Computed values

- H-covered Si(111) surface, apart from the reacting sites, reaction SiH3Cl(g) → SiH2Cl* + H* (dissociative adsorption) at two neighbouring top atoms (bare Si and bare Si), periodic surface cell, 1.15 nm²: r²SCAN+rVV10 Si-Si distance at the transition state (a bond that the reaction forms) 2.96 Å, H-Si distance at the transition state (a bond that the reaction forms) 2.16 Å, Si-H distance at the transition state (a bond that the reaction breaks) 1.54 Å, lower bound on the transition state's imaginary frequency 204 cm-1